Calculated properties

crystal & symmetry & functional & result \\
\hline
HfNiZn$_2$ & Cmcm & DFT (r2SCAN) & abs(C$_Q$) for Ni 12.5 MHz; highest-frequency Ni NQR line 6.37 MHz; electric field gradient V$_{zz}$ at Zn 3.33 ×10²¹ V/m²; η$_Q$(Zn) 0.72; abs(C$_Q$) for Zn 9.82 MHz; highest-frequency Zn NQR line 2.72 MHz \\
LaPt4P6 & C2/c & DFT (r2SCAN) & atomic volume 17.5 Å³/atom \\
Lu$_3$PO$_3$ & C2/m & DFT (r2SCAN) & average Lu Bader charge 2.07 e; average P Bader charge -1.89 e; average O Bader charge -1.44 e \\
MgHf$_2$Co$_2$Ir$_2$Al & P$\bar{4}$m2 & DFT (r2SCAN) & Hf 5d PDOS per atom integrated over occupied states 3.2; E$_F$-referenced center of mass of the occupied Hf 5d partial DOS -2.88 eV; Co 3d PDOS per atom integrated over occupied states 7.9; E$_F$-referenced center of mass of the occupied Co 3d partial DOS -1.82 eV; Ir 5d PDOS per atom integrated over occupied states 8.1; E$_F$-referenced center of mass of the occupied Ir 5d partial DOS -3.13 eV \\